First-principles data

Calculations on SiH4(ads) → SiH3(ads) + H(ads) on Si-terminated CoSi2(111), acac-precovered at 3.4 nm⁻² (1.49 nm² cell, acac: acetylacetonate) with rev-vdW-DF2 (remark: this method missed its lab check on clean surfaces' barriers; the surface itself rearranges; the layer rearranges into a lower form than its reference; the layer has a lower arrangement that the search missed; counts from the reactant's rearranged layer; the top may be too high, as its layer is in a higher form than the reactant's) yield a barrier height from the adsorbed reactant to the transition state of 1.48 eV. With transition-state theory on RPBE with r²SCAN+rVV10's prefactor, we obtain for a single Ag atom adsorbed at an A-type, square-microfaceted step of Au(111) (remark: the same calculation in r2SCAN+rVV10 missed its lab check on barriers; only a scale, as the barrier is under 3 kT) a k_terrace per path for hopping (T = 100 °C) of 8.1e+10 s⁻¹, a k_terrace per path for hopping (T = 250 °C) of 1.8e+11 s⁻¹ and a k_terrace per path for hopping (T = 400 °C) of 2.7e+11 s⁻¹. With LDA on r²SCAN+rVV10 geometries, we obtain for a shorted capacitor of polar (Pca21) Hf0.5Zr0.5O2 (001) on Ti-ended TiN(111) and under Al(111) (8 cation planes thick, ordered alloy, rock-salt TiN and fcc Al strained to fit the film, abrupt single-domain model, polarization counted from cubic fluorite, polarized toward the top interface) (remark: the same calculation in HSE06 missed its lab check; the top electrode is strained by up to 6.9%; an electrode reconstructed) an n-type Schottky barrier with polarisation pointing away from the interface of 0.83 eV, an electron Schottky barrier height with polarization pointing toward the interface of 1.44 eV, a hole Schottky barrier height with polarization pointing away from the interface of 3.17 eV and a p-type Schottky barrier with polarisation pointing towards the interface of 2.56 eV. With r²SCAN+rVV10, we obtain for the reaction N-H* + InMe3 → N-InMe2* + CH4 (first ligand exchange) on amorphous Si3N4 with 4.3 NH2 and 4.3 NH per nm² (A_cell = 1.16 nm²) (remark: one patch of a glass that a learned potential made) a ΔZPE‡ relative to the adsorbed pre-reaction complex of -0.14 eV, a zero-point correction to ETS − E(separated reactants) of -0.09 eV and a ZPE contribution to the adsorption energy of the intact reactant of 0.05 eV.